First-principles data

r²SCAN+rVV10 predicts that the InAlO3(10-10) surface (space group No. 194) (5.6 Å film) has an ionization potential of 6.25 eV.
HSE06@PBE predicts that the (0001) facet of akimotoite (MgSiO3) (space group No. 148) (9.1 Å film) has an ionization potential of 6.49 eV.
DFT-PBE gives the (100) surface of TiPtSiGe (space group Pmn21) (3.6 Å film) an ionization potential of 4.07 eV.
DFT-PBEsol predicts that the rutile SnO2(100) surface (9.5 Å film) has an ionization potential of 8.10 eV. As measured, SnO2 (P42/mnm) has an ionisation energy of 7.9 eV.
DFT-PBE gives the (010) surface of TiO2 (space group Pnma) (5.7 Å film) an ionization potential of 7.80 eV. As measured, TiO2 (phase not stated) has an ionisation energy of 7.3 eV.
DFT-PBEsol gives the (010) surface of CuGaSSe (space group Cc) (7.7 Å film) an ionization potential of 5.29 eV.
DFT (LDA) gives an atomically thin sheet of 3R-MoSe2 (2 layers) (remark: doubtful) an ionization potential of 5.23 eV.
HSE06@PBE predicts that the (0001) facet of lonsdaleite (C) (6.2 Å film, hydrogen-capped) has an ionization potential of 4.13 eV.